Calculated properties

rev-vdW-DF2 gives Te-site P (next to 6 Ge) in Ge₂SbAlTe₅ in P3m1 (1 out of 20) an a-axis lattice constant of 4.158 Å, a unit-cell parameter c of 16.73 Å, a ⟨d⟩ from the doped site to its 6 NNs of 2.723 Å and a volumetric strain based on volume per atom of -2.561 %.